Task: estimate the HSE06 result for a magnesium interstitial in m-HfO2 (remark: the carriers may be the host's own; a lower state may be missing; a charge may not be stable; the host's gap may be too narrow; this method missed its lab check).
Answer: transition level above valence band (+2/+1) 5.15 eV, transition level below conduction band (+2/+1) 0.53 eV, transition level above valence band (+1/0) 5.17 eV and transition level below conduction band (+1/0) 0.52 eV